Simulation summary

[PBEsol] Ti2AuCu [P4mm], (110) surface, 9.0 Å film: density of states within about 0.2 eV of the Fermi energy = 0.846 states/eV per atom
[PBE] (001)-oriented fcc nickel monohydride surface, 11.2 Å film (remark: doubtful): density of states within about 0.2 eV of the Fermi energy = 0.494 states/eV per atom
[r2SCAN] iron monoselenide [P4/nmm, no. 129], 2D sheet, 1 layer (remark: doubtful): density of states within about 0.2 eV of the Fermi energy = 0.688 states/eV per atom
[revPBE] ordered Ba0.8Sr0.2, thin (100)-oriented layer, about 11 Å thick ({210} on the underlying cubic axes), with Cs for the outermost Ba: density of states within about 0.2 eV of the Fermi energy = 1.097 states/eV per atom
[WC] magnesium monoxide, thin (10-10)-oriented layer, about 12 Å thick, with Ni for the outermost Mg: density of states within about 0.2 eV of the Fermi energy = 0.335 states/eV per atom
[PBEsol] TiGeSi [F222]: density of states within about 0.2 eV of the Fermi energy = 0.364 states/eV per atom
[PW91] Co, (111) film, about 14 Å thick: density of states within about 0.2 eV of the Fermi energy = 1.097 states/eV per atom, spin polarisation near the Fermi level = -71.63 %, maximum spin magnetic moment on a single atom = 1.763 μB
[optB88-vdW] TaSiC2 [R3m, no. 160]: density of states within about 0.2 eV of the Fermi energy = 0.380 states/eV per atom, ⟨vF⟩ = 3.711 10⁵ m/s
[PBEsol] copper, thin (110)-oriented layer, about 8 Å thick, with Ni for the outermost Cu (remark: doubtful): density of states within about 0.2 eV of the Fermi energy = 1.096 states/eV per atom
[r2SCAN] tungsten(IV) oxide, thin (100)-oriented layer, about 10 Å thick: density of states within about 0.2 eV of the Fermi energy = 0.378 states/eV per atom
[PBE] (001)-oriented MnP-type palladium monogermanide surface, 9.5 Å film: density of states within about 0.2 eV of the Fermi energy = 0.513 states/eV per atom
[PBEsol] delta-WN [P-6m2], (11-20) surface, 8.5 Å film: density of states within about 0.2 eV of the Fermi energy = 0.509 states/eV per atom
[revPBE] Nb [Im-3m], (110) surface, 9.4 Å film: density of states within about 0.2 eV of the Fermi energy = 1.356 states/eV per atom
[PBEsol] TiP-type zirconium monoarsenide [P6_3/mmc, no. 194]: density of states within about 0.2 eV of the Fermi energy = 0.302 states/eV per atom
[LDA] ordered Zr0.5Ti0.5Se2 [P2/m, no. 10], 2D sheet, 4 layers (remark: doubtful): density of states within about 0.2 eV of the Fermi energy = 0.213 states/eV per atom
[PBE] (110)-oriented Li3Cd surface [Fm-3m, no. 225], 9.3 Å film: density of states within about 0.2 eV of the Fermi energy = 0.557 states/eV per atom
[PBE+D3(BJ)] TaAsBr [R3m, no. 160], 2D sheet, 2 layers: density of states within about 0.2 eV of the Fermi energy = 1.001 states/eV per atom
[RPBE] AuAg3 [P63/mmc], (0001) surface, 7.0 Å film (remark: doubtful): density of states within about 0.2 eV of the Fermi energy = 0.504 states/eV per atom
[PBEsol] (100)-oriented ordered Si2.5Ge1.5C surface [Imm2, no. 44], 7.0 Å film: density of states within about 0.2 eV of the Fermi energy = 0.165 states/eV per atom
[PBE] (010)-oriented InAl5 surface [C2/m, no. 12], 13.6 Å film (remark: doubtful): density of states within about 0.2 eV of the Fermi energy = 0.481 states/eV per atom
[PBEsol] B2 cobalt monoaluminide: density of states within about 0.2 eV of the Fermi energy = 0.407 states/eV per atom
[r2SCAN] (10-10)-oriented Li6AgZn surface [R-3m, no. 166], 6.5 Å film: density of states within about 0.2 eV of the Fermi energy = 0.374 states/eV per atom
[PBEsol] (101)-oriented dinickel boride surface [I4/mcm, no. 140], 6.4 Å film: density of states within about 0.2 eV of the Fermi energy = 0.646 states/eV per atom
[PBEsol] (101)-oriented YTi2S4I surface [P4/mmm, no. 123], 8.3 Å film: density of states within about 0.2 eV of the Fermi energy = 0.577 states/eV per atom